First-principles data

r2SCAN meta-GGA gives Ba2NiP2 (space group I4/mmm) (at 1 GPa) a (V − V_0)/V_0 of -2.836 %.
MS0 gives Mg2HgCdSe4 (space group No. 157) a m_e* of 0.12 m0.
MS-PBEl gives MnCo2Ni8 (space group C2/m) a net spin moment of 1.15 μ_B/atom.
r2SCAN meta-GGA gives B20 MnGe (remark: doubtful) an atomic volume of 13.8 Å^3/atom.
DFT (PBEsol) predicts that Cu2BiBSe4 (space group No. 40) has a D(E) averaged from about 0.4 eV below to about 0.4 eV above E_F of 0.207 states/eV per atom.
MN15-L predicts that MgRhCo2C (space group No. 123) has a D(E) averaged from about 0.2 eV below to about 0.2 eV above E_F of 0.673 states/eV per atom, a spin polarisation near the Fermi level of -38.53 % and a maximum spin magnetic moment on a single atom of 1.498 Bohr magnetons.
PET-OMat-S (machine-learned potential) predicts that Ta2Nb2SiC2 (space group R3m) (+1.2% biaxial strain in the (0001) plane) has an atomic volume of 14.3 Å^3/atom.
r2SCAN meta-GGA gives Be2Cd3SSe4 (space group No. 119) (+1.5% (001) biaxial strain) a m_e* of 0.16 m0.
EAM (force field) predicts that TiNi2Al5 (space group No. 139) (remark: doubtful: it relaxed to a cell whose proportions differ from the given one's by over 8%) has an atomic volume of 15.6 Å^3/atom.
DFT (PBEsol) gives TiNbNi2Al4 (space group No. 25) a formation energy of -0.36 eV/atom.
DFT (PBEsol) predicts that CoGe (space group No. 216) has a formation energy of 0.53 eV/atom.
OFR2 predicts that Co2AuSn4 (space group R-3m) (at 5 GPa) has a theoretical bandgap energy of 0.00 eV.